Calculated properties

Calculations on Ca3Ge [Pnma] with DFT (r2SCAN) yield a net magnetization of 0.0 μB/atom. Calculations on Be3NiTa2 [P63/mmc] with DFT (r2SCAN) yield a net magnetization of 0.3 μB/atom.